Relaxed structures from a DFT study of these cases:
- rock-salt CaO with 4 Ba for Ca in 16 formula units; one quasi-random cell, stress-free
- rock-salt BaO; stress-free

They can include metastable forms, forms that only their symmetry keeps from distorting, and reference structures, such as a clean host or a free molecule. Many lattices were held, and may come from another functional. Learned potentials proposed many of the starting structures, and made any amorphous part.

A crystal, started in the rock salt structure (4 Ba, 12 Ca and 16 O atoms), relaxed in PBEsol with the lattice free:
32
Lattice="4.9373 5 4.9363 4.9387 4.9705 -4.9084 -5.0086 5.0418 -4.9071" pbc="T T T"
Ba 2.371 9.966 -7.391
O -2.235 5.424 -4.957
O 2.347 5.046 -4.942
Ca 2.441 7.41 -4.89
O 2.54 10.271 -4.92
O 0.113 7.702 -4.796
O 2.284 2.679 -2.537
O 0.047 5.045 -2.49
Ca 2.388 5.021 -2.461
Ca -0.078 7.444 -2.502
O 2.455 7.368 -2.484
Ba 2.344 9.946 -2.463
O 5.032 9.857 -2.465
Ca 4.898 7.531 -2.444
Ba 4.8 12.427 -2.414
O 4.74 5.168 -2.308
O 0.142 7.449 -0.162
Ca -0.009 5.025 -0.054
Ca 2.422 2.647 0.027
O -0.036 2.665 -0.022
O 2.446 5.014 -0.016
Ca 4.86 5.029 0.014
Ca 2.488 7.289 -0.048
Ca 7.274 7.535 -0.045
O 4.893 7.56 -0.012
Ca 4.949 9.972 0.031
O 4.764 5.082 2.32
Ca 2.438 4.994 2.429
O 2.542 7.37 2.429
Ca 4.895 7.55 2.424
O 2.465 2.638 2.452
Ba 4.922 5.015 4.897

A crystal, started in the rock salt structure (4 Ba, 12 Ca and 16 O atoms), relaxed in r2SCAN+rVV10 with the lattice free:
32
Lattice="4.9515 5.0071 4.9683 4.9531 4.9745 -4.9373 -5.021 5.0438 -4.9357" pbc="T T T"
Ba 2.384 9.975 -7.435
O 2.351 5.046 -4.971
O -2.246 5.402 -4.984
Ca 2.45 7.436 -4.916
O 2.521 10.245 -4.949
O 0.092 7.683 -4.822
O 2.291 2.68 -2.549
O 0.053 5.044 -2.503
Ca 2.395 5.03 -2.473
O 2.458 7.376 -2.496
Ca -0.078 7.466 -2.514
Ca 4.918 7.541 -2.455
O 5.054 9.866 -2.48
Ba 2.361 9.963 -2.473
Ba 4.823 12.451 -2.43
O 4.75 5.175 -2.314
O 0.118 7.446 -0.165
Ca -0.003 5.03 -0.054
O -0.039 2.673 -0.021
Ca 2.447 2.652 0.029
O 2.452 5.021 -0.015
Ca 4.884 5.042 0.017
Ca 2.501 7.309 -0.049
Ca 7.305 7.546 -0.046
O 4.909 7.563 -0.008
Ca 4.969 9.998 0.038
O 4.778 5.063 2.331
Ca 2.447 5.002 2.444
O 2.559 7.373 2.445
Ca 4.913 7.565 2.439
O 2.47 2.642 2.469
Ba 4.935 5.032 4.928

A crystal, started in the rock salt structure (4 Ba, 12 Ca and 16 O atoms), relaxed in LDA with the lattice free:
32
Lattice="4.8737 4.9458 4.8671 4.8746 4.9136 -4.8361 -4.9593 4.9992 -4.8354" pbc="T T T"
Ba 2.313 9.85 -7.287
O 2.316 4.991 -4.87
O -2.191 5.402 -4.89
Ca 2.41 7.327 -4.822
O 2.514 10.186 -4.847
O 0.119 7.652 -4.72
O 2.242 2.655 -2.497
O 0.034 4.994 -2.454
Ca -0.096 7.357 -2.468
Ca 2.35 4.967 -2.425
O 2.417 7.281 -2.446
Ca 4.829 7.447 -2.409
O 4.96 9.742 -2.425
Ba 2.288 9.83 -2.424
Ba 4.71 12.283 -2.368
O 4.664 5.119 -2.266
O 0.139 7.374 -0.162
Ca -0.015 4.977 -0.051
O -0.039 2.642 -0.021
Ca 2.386 2.63 0.024
O 2.409 4.962 -0.013
Ca 4.796 4.981 0.017
Ca 2.452 7.207 -0.044
O 4.827 7.481 -0.009
Ca 7.183 7.457 -0.042
Ca 4.884 9.855 0.031
O 4.689 5.047 2.289
O 2.433 2.608 2.417
Ca 2.401 4.941 2.398
O 2.499 7.286 2.397
Ca 4.823 7.469 2.395
Ba 4.871 4.953 4.833
